Calculated properties

Within r²SCAN, the (100) surface of cubic TiCoPtZn [F-43m] (CoPt termination above TiZn) is found to have an electron work function of 4.58 eV.
Within r²SCAN, the (-111) surface of triclinic Ag₂BiS₃ [P-1] (AgBi termination above 2 S) is found to have an electron work function of 4.57 eV.
The (20-1) surface of monoclinic Cu₂CdGeTeSe₃ [Cm] (Se termination above 2 Cu) was studied in r2SCAN+rVV10, where its electron work function equals 5.51 eV.
The (101) surface of tetragonal Mn₃FeCo₄ [P4/mmm] (Fe termination above Co) was studied in r²SCAN, where its electron work function equals 3.94 eV.
Within r2SCAN+rVV10, the (101) surface of Cu2ZnGaTe4 [I-42m] (ending in half a plane of Zn over Te) is found to have an electron work function of 5.02 eV.
Within r²SCAN, the (010) surface of orthorhombic ScTi₄N₅ [Immm] (ScTi₄N₅ termination above ScTi₄N₅) is found to have an electron work function of 2.61 eV.
The (100) surface of orthorhombic ScMgPt₂Ga₄ [Amm2] (half a layer of Ga termination above Ga and ScPt) was studied in r²SCAN, where its electron work function equals 4.38 eV.
The (10-11) surface of hexagonal Ba₃Al₅ [P6₃/mmc] (Ba termination above Al) was studied in r²SCAN, where its electron work function equals 2.62 eV.
Within r²SCAN, the (100) surface of tetragonal NiPdGe [P4/nmm] (NiPdGe termination above NiPdGe) is found to have an electron work function of 4.66 eV.
The (10-10) surface of ZrAuGa [P-6m2] (ending in Ga over Zr) was studied in r²SCAN, where its electron work function equals 4.84 eV.
Within r²SCAN, the (001) surface of tetragonal Pd₄S (tetrapalladium sulfide) [P-42₁c] (half a layer of S termination above 2 Pd) is found to have an electron work function of 5.03 eV.
The (110) surface of orthorhombic Ti₂VAl₃ [Cmmm] (half a layer of Al termination above V) was studied in r²SCAN, where its electron work function equals 4.11 eV.
Within r²SCAN, the (111) surface of Cu2ZnO4 [Fd-3m] (ending in Cu over Zn) is found to have an electron work function of 3.79 eV.
Within r²SCAN, the (10-11) surface of Y2Rh3Pt [R-3m] (ending in half a plane of Y over Rh2Pt) is found to have an electron work function of 2.92 eV.
The (110) surface of cubic Zr₆ZnSn [Pm-3] (half a layer of ZnSn termination above 2 Zr) was studied in r²SCAN, where its electron work function equals 4.01 eV.
Within r²SCAN, the (100) surface of tetragonal ordered Ba₂.₅Sr₀.₅Mg₂ [P4/mmm] (Sr (out of SrMg₄) termination above 5 Ba) is found to have an electron work function of 2.50 eV.